## orthorhombic magnesium telluromolybdate (MgMoTeO$_6$) (#18)
r2SCAN+rVV10 results
exfoliation energy per unit area: 32.3 meV/Å²
exfoliation energy per atom: 47 meV/atom
ionization potential of the 2D sheet: 8.20 eV

## orthorhombic Ta$_2$Ba$_3$O$_7$ (#65)
r2SCAN+rVV10 results
exfoliation energy per unit area: 30.5 meV/Å²
exfoliation energy per atom: 41 meV/atom
E$_{exf}$ (lower-energy stacking): 31.3 meV/Å²
N(E$_F$) of the monolayer: 0.40 per eV per atom
monolayer WF: 2.66 eV

## monoclinic InPtTe$_4$ (#12)
r2SCAN+rVV10 results
exfoliation energy per unit area: 27.4 meV/Å²
exfoliation energy per atom: 137 meV/atom
E$_{exf}$ (unrelaxed layer): 37.5 meV/Å²
E$_{exf}$ (lower-energy stacking): 31.7 meV/Å²
N(E$_F$) of the monolayer: 0.26 per eV per atom

## trigonal GaHgSeBr (#156)
r2SCAN+rVV10 results
exfoliation energy per unit area: 20.9 meV/Å²
exfoliation energy per atom: 65 meV/atom
vacuum level difference between the two sides of the monolayer: 1.25 eV
out-of-plane distance between a layer's outermost nuclei: 6.34 angstrom

## PuIBrF (R3m)
r2SCAN+rVV10 results
exfoliation energy per unit area: 13.0 meV/Å²
exfoliation energy per atom: 49 meV/atom
vacuum level difference between the two sides of the monolayer: 0.04 eV

## TlOsOBr4 (C2/m)
r2SCAN+rVV10 results
exfoliation energy per unit area: 19.4 meV/Å²
exfoliation energy per atom: 78 meV/atom
N(E$_F$) of the monolayer: 0.36 per eV per atom
monolayer WF: 6.16 eV
out-of-plane distance between a layer's outermost nuclei: 3.51 angstrom

## TaS2 (R3m)
r2SCAN+rVV10 results
exfoliation energy per unit area: 21.8 meV/Å²
exfoliation energy per atom: 69 meV/atom
ionization potential of the 2D sheet: 6.13 eV

## monoclinic CoLa$_4$N (#12)
r2SCAN+rVV10 results
exfoliation energy per unit area: 71.4 meV/Å²
exfoliation energy per atom: 310 meV/atom
N(E$_F$) of the monolayer: 0.88 per eV per atom
monolayer WF: 3.07 eV
monolayer total magnetic moment: 1.39 μB per formula unit

## monoclinic Nb$_5$Cr$_3$Se$_{20}$ (#6)
r2SCAN+rVV10 results
exfoliation energy per unit area: 25.7 meV/Å²
exfoliation energy per atom: 68 meV/atom
N(E$_F$) of the monolayer: 0.20 per eV per atom
vacuum level difference between the two sides of the monolayer: 0.07 eV
monolayer total magnetic moment: 8.98 μB per formula unit

## monoclinic RhNb$_2$Se$_6$ (#12)
r2SCAN+rVV10 results
exfoliation energy per unit area: 23.5 meV/Å²
exfoliation energy per atom: 82 meV/atom
N(E$_F$) of the monolayer: 0.28 per eV per atom
monolayer WF: 5.58 eV
out-of-plane distance between a layer's outermost nuclei: 3.89 angstrom

## tetragonal gold(I) bromide (AuBr) (#138)
r2SCAN+rVV10 results
exfoliation energy per unit area: 16.3 meV/Å²
exfoliation energy per atom: 70 meV/atom
ionization potential of the 2D sheet: 5.54 eV
χ (monolayer): 3.25 eV

## FeSe (P2/c)
r2SCAN+rVV10 results
exfoliation energy per unit area: 19.4 meV/Å²
exfoliation energy per atom: 62 meV/atom
ionization potential of the 2D sheet: 5.05 eV
χ (monolayer): 4.97 eV

## K3Sn5Cl3F10 (Cmcm)
r2SCAN+rVV10 results
exfoliation energy per unit area: 17.2 meV/Å²
exfoliation energy per atom: 36 meV/atom
ionization potential of the 2D sheet: 5.67 eV

## trigonal AcH$_2$At (#164)
r2SCAN+rVV10 results
exfoliation energy per unit area: 14.9 meV/Å²
exfoliation energy per atom: 30 meV/atom
ionization potential of the 2D sheet: 6.22 eV

## hexagonal tin disulfide (SnS$_2$) (#186)
r2SCAN+rVV10 results
exfoliation energy per unit area: 15.8 meV/Å²
exfoliation energy per atom: 61 meV/atom
ionization potential of the 2D sheet: 7.11 eV

## TiP2S6 (R3)
r2SCAN+rVV10 results
exfoliation energy per unit area: 15.8 meV/Å²
exfoliation energy per atom: 55 meV/atom
ionization potential of the 2D sheet: 6.67 eV
χ (monolayer): 5.06 eV